First-principles data

MACE-MPA-0 (machine-learned potential) run on LaPbNaBr6 in P3 finished: polycrystalline shear modulus in the Voigt-Reuss-Hill approximation = 12.71 GPa, Hill Young's modulus EH = 33.20 GPa, elastic stiffness constant C11 = 41.26 GPa, elastic stiffness constant C12 = 17.96 GPa, elastic stiffness constant C13 = 24.25 GPa, elastic stiffness constant C33 = 42.96 GPa
PET-OMat-S (machine-learned potential) run on Ba3AsClBr2 in P4/mmm finished: polycrystalline shear modulus in the Voigt-Reuss-Hill approximation = 15.56 GPa, Hill Young's modulus EH = 38.78 GPa, elastic stiffness constant C11 = 63.41 GPa, elastic stiffness constant C12 = 7.25 GPa, elastic stiffness constant C13 = 6.70 GPa, elastic stiffness constant C33 = 60.92 GPa
PET-OMAD-S (machine-learned potential) run on AlTa12Si5C6 in P-62m finished: polycrystalline shear modulus in the Voigt-Reuss-Hill approximation = 100.9 GPa, Hill Young's modulus EH = 260.1 GPa, elastic stiffness constant C11 = 290.1 GPa, elastic stiffness constant C12 = 126.9 GPa, elastic stiffness constant C13 = 179.4 GPa, elastic stiffness constant C33 = 307.1 GPa
SevenNet-0 (machine-learned potential) run on Ti2WV3C6 in C2/m finished: polycrystalline shear modulus in the Voigt-Reuss-Hill approximation = 60.89 GPa, Hill Young's modulus EH = 170.5 GPa, Poisson's ratio (Hill) = 0.400, speed of sound (longitudinal, polycrystalline) = 7.114 km s⁻¹, polycrystalline transverse sound velocity = 2.903 km s⁻¹, Debye temperature (elastic) = 459.4 K
PET-OMat-S (machine-learned potential) run on SnZnCuAgSe4 in C2, C2 site ordering finished: polycrystalline shear modulus in the Voigt-Reuss-Hill approximation = 18.62 GPa, Hill Young's modulus EH = 49.73 GPa, frequency of the highest optical mode at Γ in the computed cell = 218.3 cm-1, energy relative to the I-4 ordering = -2.618 meV/atom, Poisson's ratio (Hill) = 0.336, speed of sound (longitudinal, polycrystalline) = 3.710 km s⁻¹
PET-OMAD-S (machine-learned potential) run on Pt6CaB2 in P6/mmm finished: polycrystalline shear modulus in the Voigt-Reuss-Hill approximation = 38.53 GPa, Hill Young's modulus EH = 107.7 GPa, elastic stiffness constant C11 = 256.8 GPa, elastic stiffness constant C12 = 128.6 GPa, elastic stiffness constant C13 = 107.3 GPa, elastic stiffness constant C33 = 406.7 GPa
SevenNet-l3i5 (machine-learned potential) run on Co2AgCu in Cm finished: polycrystalline shear modulus in the Voigt-Reuss-Hill approximation = 48.28 GPa, Hill Young's modulus EH = 131.0 GPa, frequency of the highest optical mode at Γ in the computed cell = 280.9 cm-1, energy relative to the P4mm ordering = -5.941 meV/atom, Poisson's ratio (Hill) = 0.357, speed of sound (longitudinal, polycrystalline) = 4.863 km s⁻¹
PET-OMAD-S (machine-learned potential) run on V2HfN2 in Immm, at the lattice parameters of HfTi2N2 finished: polycrystalline shear modulus in the Voigt-Reuss-Hill approximation = 83.72 GPa, Hill Young's modulus EH = 208.4 GPa, Poisson's ratio (Hill) = 0.245, speed of sound (longitudinal, polycrystalline) = 5.393 km s⁻¹, polycrystalline transverse sound velocity = 3.136 km s⁻¹, Debye temperature (elastic) = 452.1 K
GFN1-xTB (tight binding) run on ordered Si0.5Ge0.5 in I-4 finished: polycrystalline shear modulus in the Voigt-Reuss-Hill approximation = 40.37 GPa, Hill Young's modulus EH = 103.2 GPa, elastic stiffness constant C11 = 124.3 GPa, elastic stiffness constant C12 = 50.71 GPa, elastic stiffness constant C13 = 57.47 GPa, elastic stiffness constant C33 = 117.5 GPa
rVV10 run on Si6H16O4P2 in P-1 finished: polycrystalline shear modulus in the Voigt-Reuss-Hill approximation = 3.43 GPa, Hill Young's modulus EH = 9.43 GPa, Poisson's ratio (Hill) = 0.376
MACE-MPA-0 (machine-learned potential) run on AlCr2Ti2C3 MAX phase finished: polycrystalline shear modulus in the Voigt-Reuss-Hill approximation = 150.0 GPa, Hill Young's modulus EH = 366.3 GPa, elastic stiffness constant C11 = 450.7 GPa, elastic stiffness constant C12 = 114.0 GPa, elastic stiffness constant C13 = 138.5 GPa, elastic stiffness constant C33 = 309.4 GPa
PET-OMAD-S (machine-learned potential) run on Pd2RuMg3Ge3 in P-62m finished: polycrystalline shear modulus in the Voigt-Reuss-Hill approximation = 47.58 GPa, Hill Young's modulus EH = 125.0 GPa, elastic stiffness constant C11 = 185.4 GPa, elastic stiffness constant C12 = 95.97 GPa, elastic stiffness constant C13 = 79.48 GPa, elastic stiffness constant C33 = 138.0 GPa
PET-OMAD-S (machine-learned potential) run on InK2AsI6 in R3 finished: polycrystalline shear modulus in the Voigt-Reuss-Hill approximation = 6.06 GPa, Hill Young's modulus EH = 15.79 GPa, elastic stiffness constant C11 = 21.95 GPa, elastic stiffness constant C12 = 11.13 GPa, elastic stiffness constant C13 = 9.66 GPa, elastic stiffness constant C33 = 16.43 GPa
DFT-HSE06 run on GdRbSeS in P2/m, at the lattice parameters of CsGdSeS finished: polycrystalline shear modulus in the Voigt-Reuss-Hill approximation = 20.09 GPa, Hill Young's modulus EH = 49.01 GPa, largest atomic spin magnetic moment = 7.028 μ_B, Poisson's ratio (Hill) = 0.220, speed of sound (longitudinal, polycrystalline) = 3.475 km s⁻¹, polycrystalline transverse sound velocity = 2.083 km s⁻¹
MACE-MPA-0 (machine-learned potential) run on Rh6MnCuGa8 in I4/mmm finished: polycrystalline shear modulus in the Voigt-Reuss-Hill approximation = 45.12 GPa, Hill Young's modulus EH = 122.7 GPa, elastic stiffness constant C11 = 221.2 GPa, elastic stiffness constant C12 = 94.52 GPa, elastic stiffness constant C13 = 126.3 GPa, elastic stiffness constant C33 = 171.5 GPa
MACE-MPA-0 (machine-learned potential) run on MgMnZn2N in P4/mmm (remark: not the ground state) finished: polycrystalline shear modulus in the Voigt-Reuss-Hill approximation = 33.53 GPa, Hill Young's modulus EH = 88.72 GPa, elastic stiffness constant C11 = 125.5 GPa, elastic stiffness constant C12 = 36.44 GPa, elastic stiffness constant C13 = 66.54 GPa, elastic stiffness constant C33 = 196.4 GPa
DFT-r2SCAN run on Na2CsAsSe4 in I-42m, at the lattice parameters of CsNa2SbSe4 finished: polycrystalline shear modulus in the Voigt-Reuss-Hill approximation = 8.17 GPa, Hill Young's modulus EH = 20.86 GPa, elastic stiffness constant C11 = 32.40 GPa, elastic stiffness constant C12 = 12.56 GPa, elastic stiffness constant C13 = 8.45 GPa
MACE-MPA-0 (machine-learned potential) run on CrAgLiO4 in I-4 finished: polycrystalline shear modulus in the Voigt-Reuss-Hill approximation = 8.84 GPa, Hill Young's modulus EH = 24.27 GPa, elastic stiffness constant C11 = 38.95 GPa, elastic stiffness constant C12 = 24.34 GPa, elastic stiffness constant C13 = 30.01 GPa, elastic stiffness constant C33 = 45.40 GPa
PET-OMat-S (machine-learned potential) run on SnCu5Si in P4/mmm finished: polycrystalline shear modulus in the Voigt-Reuss-Hill approximation = 34.91 GPa, Hill Young's modulus EH = 94.90 GPa, elastic stiffness constant C11 = 179.5 GPa, elastic stiffness constant C12 = 61.47 GPa, elastic stiffness constant C13 = 94.01 GPa, elastic stiffness constant C33 = 154.8 GPa
DFT-PBEsol run on NiPdCs2H6 in P-3m1 finished: polycrystalline shear modulus in the Voigt-Reuss-Hill approximation = 12.08 GPa, Hill Young's modulus EH = 31.39 GPa, elastic stiffness constant C11 = 34.22 GPa, elastic stiffness constant C12 = 15.34 GPa, elastic stiffness constant C13 = 5.15 GPa, elastic stiffness constant C33 = 147.7 GPa
PET-OMat-S (machine-learned potential) run on Sn4AuCo2 in R-3m finished: polycrystalline shear modulus in the Voigt-Reuss-Hill approximation = 37.64 GPa, Hill Young's modulus EH = 99.52 GPa, elastic stiffness constant C11 = 134.7 GPa, elastic stiffness constant C12 = 72.33 GPa, elastic stiffness constant C13 = 65.85 GPa, elastic stiffness constant C33 = 163.3 GPa
DFT-PBEsol run on ordered In0.6Al0.4Sb0.8As0.2 in Imm2 finished: polycrystalline shear modulus in the Voigt-Reuss-Hill approximation = 24.45 GPa, Hill Young's modulus EH = 62.91 GPa, Poisson's ratio (Hill) = 0.286, Vickers hardness (empirical model) = 3.693 GPa, speed of sound (longitudinal, polycrystalline) = 3.984 km s⁻¹
PET-OMat-S (machine-learned potential) run on Rh2HfP2 in P-3m1 finished: polycrystalline shear modulus in the Voigt-Reuss-Hill approximation = 64.01 GPa, Hill Young's modulus EH = 171.5 GPa, elastic stiffness constant C11 = 250.0 GPa, elastic stiffness constant C12 = 144.8 GPa, elastic stiffness constant C13 = 140.6 GPa, elastic stiffness constant C33 = 254.1 GPa
PET-MAD-S 1.6 (machine-learned potential) run on InAlMgS2Te2 in C2 finished: polycrystalline shear modulus in the Voigt-Reuss-Hill approximation = 17.24 GPa, Hill Young's modulus EH = 44.00 GPa, Poisson's ratio (Hill) = 0.276, speed of sound (longitudinal, polycrystalline) = 3.756 km s⁻¹, polycrystalline transverse sound velocity = 2.089 km s⁻¹, Debye temperature (elastic) = 225.1 K